- Ta₂CrMo₂Fe (C2/m, no. 12): MS1 density of states within about 0.4 eV of the Fermi energy 0.861 states/eV per atom, spin polarization around the Fermi energy 11.67 %, max. atomic spin moment m_s 2.192 μ_B
- D019 Co₃Pt (P6₃/mmc, no. 194): PBEsol+DMFT largest local d moment surviving at long times in the paramagnet 0.982 μ_B, largest instantaneous d-shell magnetic moment 1.696 μ_B
- SrPdRhGe₂ (I-4m2, no. 119), neutral Sr monovacancy, vs. pure elements, 25 atoms/cell: DFT-HSE06 (remark: doubtful: it includes the strain energy of another functional's geometry) energy of formation 3.27 eV
- CaSn₂(11-20) surface (R-3m, no. 166), 11.1-Å-thick slab: DFT-HSE06 (remark: doubtful: it includes the strain energy of another functional's geometry) surface energy per unit area 0.84 J m⁻²
- Ga₅Al₃N₇P (Cm, no. 8), In at the Al position (site 2 of 3), 1-in-6 replacement: DD-PBE0 calculated largest gap near E_F 1.064 eV, calculated highest occupied to lowest unoccupied eigenvalue gap 1.064 eV
- Nb3Si2 (P4/mbm), Na substituting for Si, 1 in 12: DFT-r2SCAN unit-cell parameter a 6.789 Å, lattice parameter c 3.489 Å, average distance from the impurity site to the 9 nearest atoms 2.741 Å, change in cell volume per atom 1.240 %
- Ba₄Bi₂O (P2₁/m, no. 11), neutral O monovacancy, vs. pure elements, 28 atoms/cell: DFT-r2SCAN energy of formation 6.10 eV
- BaYNO (Pca2₁, no. 29): mBEEF conduction-band effective mass 0.44 m0